Calculated properties

crystal & space group & case & theory & remark & result \\
\hline
amorphous Ga-Zn-O with Ga:Zn = 1:2 & - & O atom (bonded to 3 Ga and 1 Zn at 1.88 to 2.10 Å), pristine, quenched model 2 & HSE06 on r²SCAN geometries & such values missed their lab check; a learned potential made the glass & NQCC C_Q for ¹⁷O 2.23 MHz \\
gas-phase reaction GaI2 → GaI + I & - & - & a collision-limit estimate on r²SCAN-D4//PBE0-D3(BJ) & not checked against measurements & upper limit of log10 k∞ (k∞ in s⁻¹) at 200 °C 1.8; upper limit of log10 k∞ (k∞ in s⁻¹) at 300 °C 4.1; upper limit of log10 k∞ (k∞ in s⁻¹) at 400 °C 5.7 \\
In-Ga-Zn oxide (amorphous, 3:1:2 metal atomic ratio) & - & O atom (bonded to 3 In and 1 Zn at 1.92 to 2.23 Å), pristine, quenched model 1 & r²SCAN with semicore states & such values missed their lab check; a learned potential made the glass; the sign means little, as η is near 1 & NQCC C_Q for ¹⁷O 1.42 MHz \\
aqueous [Ni(CH2N5)(H2O)5]⁺ & - & octahedral, triplet, ligand bound by 1 ring N; ligand, in any protonation state: 5-aminotetrazolate & B3LYP-D4/C-PCM with 12 explicit outer waters & - & ⟨r(Ni–N_ring)⟩ 2.058 angstrom; mean Ni–O(aqua) distance 2.122 angstrom; H-bond count with outer waters (solute as donor) 10; number of H-bonds accepted by the solute from the outer waters 7 \\
amorphous SiO₂ with 4.1 OH/nm² & - & reaction O-[C3H9Si]* + Ru(acac)3 → O-Ru(acac)2* + [C3H9Si]acac (Ru(acac)3 = tris(acetylacetonato)ruthenium) at a full inhibitor layer of (dimethylamino)trimethylsilane (bound by SiMe3(NMe2) + H* → SiC3H9* + C2H7N; 2.8 per nm²), less one molecule per cell,, in-plane cell area 1.45 nm² & rev-vdW-DF2//r²SCAN+rVV10 & not checked against measurements; a higher saddle may lie on the way; one patch of a glass that a learned potential made; the slab has a lower form & transition-state energy relative to the separated reactants 2.84 eV \\
Σ17 (530)/[001] symmetric tilt GB in a bcc W bicrystal & - & - & DFT (PBEsol) & not checked against measurements & ideal work of separation 5.27 J/m^2 \\
bare Ru(0001) & - & tetrakis(ethylmethylamido)hafnium adsorbed on a full inhibitor layer of butanethiol (bound by BuSH → C4H9S* + ½ H2; 5.7 per nm²), 1.57 nm² cell & transition-state theory on optB88-vdW//r²SCAN+rVV10 & not checked against measurements; with estimated vibrations & common logarithm of k_des in s⁻¹ for the molecularly adsorbed species leaving intact at 150 °C 11.0; common logarithm of k_des in s⁻¹ for the molecularly adsorbed species leaving intact at 250 °C 12.8 \\
Nb & Im-3m & jump of one solute In atom into a neighboring Nb vacancy, 2.86 Å jump with fractional vector 0.5, 0.5, 0.5 & r²SCAN + a wind-force scattering model & this method missed its lab check; its sign is often wrong in transition metals & electron-wind coefficient K = Z*_wind ρ for current along the jump (negative for a push along the electron flow) 69 μΩ cm \\
SrTiO3 & Pm-3m & cubic perovskite structure, in shear on (110) along [1-10], other stresses relaxed & DFT (PBEsol) & in r2SCAN the structure is unstable, or nearly so, even before it's strained & true shear stress at a shear strain of 21% 20.3 GPa; true shear stress at a shear strain of 24.5% 21.7 GPa; true shear stress at a shear strain of 28% 22.6 GPa; true shear stress at a shear strain of 31.5% 22.9 GPa; true shear stress at a shear strain of 35% 22.7 GPa; true shear stress at a shear strain of 38.5% 22.2 GPa \\
polar orthorhombic (Pca21) ZrO2 with Ce on 6.25% of the cation sites & - & (111) film at 0% biaxial strain, one quasi-random Zr30Ce2O64 cell, uniform polarization reversal with the polar and spacer layers swapping roles & HSE06 on r²SCAN+rVV10 geometries & not checked against measurements & polarization switching barrier 31.3 meV per formula unit \\
pristine RuAl(110) & - & surface Ru atom (bonded to 6 Al and 4 Ru, and to N of the adsorbate; 0.1 Å above the adsorbate-free surface's top heavy atom; one of 2 alike) beside adsorbed atomic N, 1.00 nm⁻² coverage & r²SCAN+rVV10 & - & minimum bond distance r_min(Ru–Al) 2.59 angstrom; maximum bond distance r_max(Ru–Al) 2.70 angstrom; shortest Ru–Ru bond 2.86 angstrom; maximum bond distance r_max(Ru–Ru) 3.00 angstrom; interatomic distance of the Ru-N bond (substrate to adsorbate) 1.85 angstrom \\
SiI adsorbed on Ni/Si-terminated NiSi(010) (axes b < a < c) & - & - & RPBE//rev-vdW-DF2 & the same calculation in rev-vdW-DF2 missed its lab check & ΔEf (vs. SiH₄(g), HI(g), H₂(g)) -1.45 eV \\
[MoO₂(C₂O₄)₂]²⁻ dianion in the aqueous phase & - & distorted octahedral, singlet, ligand bound by 4 carboxyl O; ligand, in any protonation state: oxalate & B3LYP-D4/C-PCM with no outer waters & - & zero-point energy 155.2 kJ/mol; CN of Mo 6 \\
the gas-phase dissociative electron attachment e⁻ + CHClI2 → CHClI⁻ + I & - & - & PBE0-D3(BJ)//ωB97X-D3(BJ) & not checked against measurements & thermochemical reaction threshold ΔE(0 K) 0.32 eV \\
monoclinic hafnia & - & Ir interstitial (Irᵢ), total magnetization (μB): 1 for q = +2, 0 for q = +1 & r2SCAN meta-GGA & - & ΔQ in the one-dimensional configuration coordinate diagram (+2/+1) 2.53 amu^½ Å; max. atomic displacement, +2/+1 0.16 angstrom \\
HBr adsorbed on bare anatase TiO2(101) & - & coverage 0.86 per nm², reacted: split into Br (on Ti) and H (on O), 1 Br-H bond opened & RPBE-D3//r²SCAN+rVV10 & not checked against measurements; other products may be lower & reaction energy for chemisorption from the gas, with reaction at the surface (negative = exothermic) -0.92 eV \\